Computed values

Compound; Space group; Functional; Result
vacancy-ordered double perovskite Cs2HfI6; -; derived from perturbation theory for the dielectric response (r2SCAN); "largest principal refractive index 2.01; largest principal Born charge of Hf 4.66 e"
cubic yttrium aluminum nitride (Y3AlN); Pm-3m; r2SCAN; theoretical band gap 0.00 eV
tetragonal lanthanum yttrium antimonide (La3YSb2); P-4m2; phonons alone in r2SCAN, at 300 K; mean free path of electrons at 300 K in r2SCAN 2.0 nm
hexagonal Ti3Co3B2P; P-62m; r2SCAN; "density 6.38 g/cm³; cohesive energy 5.65 eV/atom; states at Fermi level 0.296 per eV per atom"
double perovskite NaLa2TaO6; -; r2SCAN; volume 13.9 Å³ per atom
tetragonal intermetallic SrCaTl6; P4/mmm; r2SCAN, Reuss's bound at 300 K; Reuss bulk modulus at 300 K by r2SCAN 30 GPa
hexagonal rubidium sodium tin phosphide (RbNaSn2P2); P-6m2; optB88-vdW; volume 28.9 Å³ per atom
monoclinic CaNbO2N; Cc; r2SCAN; volume 12.7 Å³ per atom
trigonal NaSbF6; P312; a learned potential, harmonic, on a structure that the potential relaxed and DFT didn't; "lowest optical phonon at Γ (negative if imaginary) by a learned potential 80 cm⁻¹; highest phonon at Γ without the LO shift by a learned potential 677 cm⁻¹; lowest phonon among the waves that double the cell (negative if imaginary) by a learned potential 34 cm⁻¹; most imaginary phonon (negative, or 0 if there is none) by a learned potential 0 cm⁻¹; top of the phonon spectrum by a learned potential 723 cm⁻¹; mean phonon frequency by a learned potential 302 cm⁻¹"
tetragonal intermetallic SrIn2Sn; P4/mmm; r2SCAN; volume 28.2 Å³ per atom
LaIr3Al2; P6/mmm; linear response in PBEsol; electron-phonon coupling λ 1.31
Hf3IrAu2Al3; P-62m; r2SCAN; "density 12.55 g/cm³; cohesive energy 5.70 eV/atom; states at Fermi level 0.411 per eV per atom"